Simulation summary

1. clean copper (111) versus OH-terminated amorphous SiO2 (4.1 OH/nm²), initial uptake of HfCl4 after the inhibitor pyrrole (100 Pa; a full layer wherever it stays), gas-phase precursor at a pressure of 10 Pa: transition-state theory on optB88-vdW//r²SCAN+rVV10 (no better than guessing on published processes) (remark: r2SCAN+rVV10 missed its lab check on sticking probabilities; first steps on ideal surfaces, not a film's selectivity; one patch of a glass that a learned potential made; the limits are for a further step that takes 1 s or no time; the slab has a lower form; this approach missed its lab check on selectivity; uptake on Cu(111) is rough; uptake on SiO2 is rough) lower bound on log10 of the ratio of uptake rates, Cu(111) to SiO2, at 150 °C -8.1, lower bound on log10 of the ratio of uptake rates, Cu(111) to SiO2, at 250 °C -9.6, lower bound on log10 of the ratio of uptake rates, Cu(111) to SiO2, at 350 °C -10.5, upper bound for the uptake rate on Cu(111) relative to that on SiO2, as log10, at 150 °C 0.0, upper bound for the uptake rate on Cu(111) relative to that on SiO2, as log10, at 250 °C 0.0, upper bound for the uptake rate on Cu(111) relative to that on SiO2, as log10, at 350 °C 0.0